formula & symmetry & functional & result \\
\hline
PdSe$_2$Cl$_6$ & C2/c, #15 & r2SCAN+rVV10 & principal component of the electric field gradient at the selenium site -64.9 ×10²¹ V/m²; EFG asymmetry (Se) 0.24 \\
RbAg$_2$SbS$_4$ & P3$_2$21, #154 & r2SCAN+rVV10 & principal component of the electric field gradient at the antimony site 1.05 ×10²¹ V/m²; EFG asymmetry (Sb) 0.28; absolute value of the nuclear quadrupole coupling constant of antimony 13.8 MHz; max. NQR freq. (Sb) 4.08 MHz \\
Sr2AgNpO6 & C2/m & r²SCAN & principal component of the electric field gradient at the silver site 2.90 ×10²¹ V/m²; EFG asymmetry (Ag) 0.69; principal component of the electric field gradient at the strontium site -4.59 ×10²¹ V/m²; EFG asymmetry (Sr) 0.25; absolute value of the nuclear quadrupole coupling constant of strontium 33.9 MHz; max. NQR freq. (Sr) 5.62 MHz \\
LaMg$_2$InSn & Cmcm, #63 & r²SCAN & principal component of the electric field gradient at the tin site 17.9 ×10²¹ V/m²; EFG asymmetry (Sn) 0.40 \\
Fe2Ni7 & P-62m & r²SCAN & principal component of the electric field gradient at the iron site -0.33 ×10²¹ V/m²; EFG asymmetry (Fe) 0.00 \\
CuIBr$_3$ & P$\bar{1}$, #2 & r2SCAN+rVV10 & principal component of the electric field gradient at the copper site -7.21 ×10²¹ V/m²; EFG asymmetry (Cu) 0.13; absolute value of the nuclear quadrupole coupling constant of copper 38.3 MHz; max. NQR freq. (Cu) 19.2 MHz; principal component of the electric field gradient at the iodine site 141 ×10²¹ V/m²; EFG asymmetry (I) 0.39 \\
calcium plumbate (Ca$_2$PbO$_4$) & Pbam, #55 & r²SCAN & principal component of the electric field gradient at the calcium site -2.49 ×10²¹ V/m²; EFG asymmetry (Ca) 0.68; absolute value of the nuclear quadrupole coupling constant of calcium 2.46 MHz; max. NQR freq. (Ca) 0.501 MHz; principal component of the electric field gradient at the lead site -24.7 ×10²¹ V/m²; EFG asymmetry (Pb) 0.77 \\
Ba2CuAg & Amm2 & r²SCAN & principal component of the electric field gradient at the copper site 3.04 ×10²¹ V/m²; EFG asymmetry (Cu) 0.76; absolute value of the nuclear quadrupole coupling constant of copper 16.2 MHz; max. NQR freq. (Cu) 8.84 MHz; principal component of the electric field gradient at the silver site 6.75 ×10²¹ V/m²; EFG asymmetry (Ag) 0.72 \\
Tl$_3$Ce$_2$BiSe$_6$ & C2/m, #12 & r2SCAN+rVV10 & principal component of the electric field gradient at the bismuth site -7.83 ×10²¹ V/m²; EFG asymmetry (Bi) 0.21; absolute value of the nuclear quadrupole coupling constant of bismuth 79.9 MHz; max. NQR freq. (Bi) 13.3 MHz \\
CaRhGa$_5$ & P4/mmm, #123 & r²SCAN & principal component of the electric field gradient at the calcium site -0.31 ×10²¹ V/m²; EFG asymmetry (Ca) 0.00; absolute value of the nuclear quadrupole coupling constant of calcium 0.303 MHz; max. NQR freq. (Ca) 0.065 MHz; principal component of the electric field gradient at the rhodium site -1.00 ×10²¹ V/m²; EFG asymmetry (Rh) 0.00 \\
Ba$_3$PbCl$_4$F$_4$ & P4mm, #99 & r²SCAN & principal component of the electric field gradient at the lead site 0.97 ×10²¹ V/m²; EFG asymmetry (Pb) 0.00 \\
La$_5$NiTe$_2$ & Pbam, #55 & r2SCAN+rVV10 & principal component of the electric field gradient at the nickel site 11.6 ×10²¹ V/m²; EFG asymmetry (Ni) 0.16; absolute value of the nuclear quadrupole coupling constant of nickel 45.4 MHz; max. NQR freq. (Ni) 22.8 MHz; principal component of the electric field gradient at the tellurium site 2.03 ×10²¹ V/m²; EFG asymmetry (Te) 0.32 \\
BaAu6Sb4 & P-6 & r²SCAN & principal component of the electric field gradient at the barium site -2.42 ×10²¹ V/m²; EFG asymmetry (Ba) 0.00; absolute value of the nuclear quadrupole coupling constant of barium 13.8 MHz; max. NQR freq. (Ba) 6.91 MHz \\
SrPd$_3$As & P4/nmm, #129 & r²SCAN & principal component of the electric field gradient at the strontium site -0.50 ×10²¹ V/m²; EFG asymmetry (Sr) 0.00; absolute value of the nuclear quadrupole coupling constant of strontium 3.71 MHz; max. NQR freq. (Sr) 0.618 MHz; principal component of the electric field gradient at the arsenic site -0.30 ×10²¹ V/m²; EFG asymmetry (As) 0.00 \\
SrCoNiAs2 & I-4m2 & r²SCAN & principal component of the electric field gradient at the strontium site -1.23 ×10²¹ V/m²; EFG asymmetry (Sr) 0.00; absolute value of the nuclear quadrupole coupling constant of strontium 9.06 MHz; max. NQR freq. (Sr) 1.51 MHz; principal component of the electric field gradient at the cobalt site -3.00 ×10²¹ V/m²; EFG asymmetry (Co) 0.00 \\
YbRhIn$_4$ & Pmma, #51 & r²SCAN & principal component of the electric field gradient at the rhodium site 0.81 ×10²¹ V/m²; EFG asymmetry (Rh) 0.08 \\
Fe2Pd6Zn & Fmmm & r²SCAN & principal component of the electric field gradient at the iron site -1.19 ×10²¹ V/m²; EFG asymmetry (Fe) 0.69; principal component of the electric field gradient at the zinc site 0.38 ×10²¹ V/m²; EFG asymmetry (Zn) 0.28; absolute value of the nuclear quadrupole coupling constant of zinc 1.13 MHz; max. NQR freq. (Zn) 0.335 MHz \\
Ba$_2$AgP & R$\bar{3}$m, #166 & r2SCAN+rVV10 & principal component of the electric field gradient at the barium site 3.97 ×10²¹ V/m²; EFG asymmetry (Ba) 0.00; absolute value of the nuclear quadrupole coupling constant of barium 22.7 MHz; max. NQR freq. (Ba) 11.3 MHz; principal component of the electric field gradient at the silver site 0.64 ×10²¹ V/m²; EFG asymmetry (Ag) 0.00 \\
MnSb$_3$ & Im$\bar{3}$, #204 & r2SCAN+rVV10 & principal component of the electric field gradient at the manganese site 0.82 ×10²¹ V/m²; EFG asymmetry (Mn) 0.37; absolute value of the nuclear quadrupole coupling constant of manganese 6.51 MHz; max. NQR freq. (Mn) 1.90 MHz; principal component of the electric field gradient at the antimony site -21.5 ×10²¹ V/m²; EFG asymmetry (Sb) 0.70 \\
La2FeAgN & #123 & r²SCAN & principal component of the electric field gradient at the silver site 0.43 ×10²¹ V/m²; EFG asymmetry (Ag) 0.00; principal component of the electric field gradient at the nitrogen site -0.68 ×10²¹ V/m²; EFG asymmetry (N) 0.00; absolute value of the nuclear quadrupole coupling constant of nitrogen 0.338 MHz; max. NQR freq. (N) 0.254 MHz \\
FeRu$_5$Ga$_6$ & Immm, #71 & r²SCAN & principal component of the electric field gradient at the iron site 2.27 ×10²¹ V/m²; EFG asymmetry (Fe) 0.73 \\
C10H12N2O4Zn & P2/c & r2SCAN+rVV10 & principal component of the electric field gradient at the nitrogen site -6.09 ×10²¹ V/m²; EFG asymmetry (N) 0.41; absolute value of the nuclear quadrupole coupling constant of nitrogen 3.01 MHz; max. NQR freq. (N) 2.57 MHz; principal component of the electric field gradient at the zinc site -4.22 ×10²¹ V/m²; EFG asymmetry (Zn) 0.62 \\
BaI$_2$·2H$_2$O & C2/c, #15 & r²SCAN & principal component of the electric field gradient at the barium site 8.80 ×10²¹ V/m²; EFG asymmetry (Ba) 0.74; absolute value of the nuclear quadrupole coupling constant of barium 50.2 MHz; max. NQR freq. (Ba) 27.3 MHz; principal component of the electric field gradient at the oxygen site -13.7 ×10²¹ V/m²; EFG asymmetry (O) 0.80 \\
KNa$_{11}$ & P6/mmm, #191 & r²SCAN & principal component of the electric field gradient at the potassium site 1.76 ×10²¹ V/m²; EFG asymmetry (K) 0.00; absolute value of the nuclear quadrupole coupling constant of potassium 2.57 MHz; max. NQR freq. (K) 1.28 MHz \\
ScIr$_2$Si$_2$ & I4/mmm, #139 & r²SCAN & principal component of the electric field gradient at the scandium site -1.51 ×10²¹ V/m²; EFG asymmetry (Sc) 0.00; absolute value of the nuclear quadrupole coupling constant of scandium 8.02 MHz; max. NQR freq. (Sc) 1.72 MHz; principal component of the electric field gradient at the silicon site -0.76 ×10²¹ V/m²; EFG asymmetry (Si) 0.00 \\
Au8Zn2Si & Cm & r²SCAN & principal component of the electric field gradient at the zinc site 5.05 ×10²¹ V/m²; EFG asymmetry (Zn) 0.66; absolute value of the nuclear quadrupole coupling constant of zinc 14.9 MHz; max. NQR freq. (Zn) 4.17 MHz; principal component of the electric field gradient at the silicon site -2.17 ×10²¹ V/m²; EFG asymmetry (Si) 0.39 \\
Cs2PtBr4Cl2 & I4/mmm & r2SCAN+rVV10 & principal component of the electric field gradient at the cesium site -0.90 ×10²¹ V/m²; EFG asymmetry (Cs) 0.00; absolute value of the nuclear quadrupole coupling constant of cesium 0.075 MHz; max. NQR freq. (Cs) 0.016 MHz; principal component of the electric field gradient at the bromine site 57.3 ×10²¹ V/m²; EFG asymmetry (Br) 0.02 \\
Rb2ZrAs2 & Ibam & r2SCAN+rVV10 & principal component of the electric field gradient at the rubidium site -3.19 ×10²¹ V/m²; EFG asymmetry (Rb) 0.86; absolute value of the nuclear quadrupole coupling constant of rubidium 10.3 MHz; max. NQR freq. (Rb) 5.75 MHz; principal component of the electric field gradient at the zirconium site -10.1 ×10²¹ V/m²; EFG asymmetry (Zr) 0.16 \\
ZrFe$_4$Rh & F$\bar{4}$3m, #216 & r²SCAN & principal component of the electric field gradient at the zirconium site 0.00 ×10²¹ V/m²; principal component of the electric field gradient at the iron site -6.30 ×10²¹ V/m²; EFG asymmetry (Fe) 0.00; principal component of the electric field gradient at the rhodium site 0.00 ×10²¹ V/m² \\
TaMnRuAl & P4mm, #99 & r²SCAN & principal component of the electric field gradient at the aluminum site -1.27 ×10²¹ V/m²; EFG asymmetry (Al) 0.11; absolute value of the nuclear quadrupole coupling constant of aluminum 4.50 MHz; max. NQR freq. (Al) 1.35 MHz \\
Zr$_2$FeCo$_3$ & P6$_3$/mmc, #194 & r²SCAN & principal component of the electric field gradient at the cobalt site 2.48 ×10²¹ V/m²; EFG asymmetry (Co) 0.91; absolute value of the nuclear quadrupole coupling constant of cobalt 25.2 MHz; max. NQR freq. (Co) 4.92 MHz \\
Na2CeI6 & R-3 & r2SCAN+rVV10 & principal component of the electric field gradient at the sodium site 0.038 ×10²¹ V/m²; EFG asymmetry (Na) 0.00; absolute value of the nuclear quadrupole coupling constant of sodium 0.095 MHz; max. NQR freq. (Na) 0.047 MHz; principal component of the electric field gradient at the cerium site -0.94 ×10²¹ V/m²; EFG asymmetry (Ce) 0.00 \\